{"formula": "CuCNS", "sg": "P63mc", "case": "+5.4% shear strain between [0001] and [1-100]", "xc": "r2SCAN meta-GGA", "lowest optical-branch frequency at the BZ center (negative for an imaginary mode) [1/cm]": 27.02, "ε_∞ (isotropic average)": 4.593, "orientationally averaged refractive index in the long-wavelength limit": 2.143}
{"formula": "Mo3WN2", "sg": "Pmm2", "xc": "r2SCAN meta-GGA", "lowest optical-branch frequency at the BZ center (negative for an imaginary mode) [1/cm]": 129.0}
{"formula": "Ru2CuPtO8", "sg": "Immm", "case": "-0.5% biaxial strain in the (100) plane", "xc": "PET-OMat-S (machine-learned potential)", "lowest optical-branch frequency at the BZ center (negative for an imaginary mode) [1/cm]": 120.6}
{"formula": "Cu4LiI5", "sg": "R-3m", "xc": "PET-OMat-S (machine-learned potential)", "lowest optical-branch frequency at the BZ center (negative for an imaginary mode) [1/cm]": -31.43}